1. monoclinic Mo3TiTe8 (C2/m): rev-vdW-DF2 crystallographic density Dx 7.251 g/cc, ⟨dNN⟩ 2.744 Å, unit cell dimension a 28.22 Å, lattice parameter b 3.566 Å, c-axis lattice parameter 6.327 Å, lattice angle β of the conventional cell 102.6 °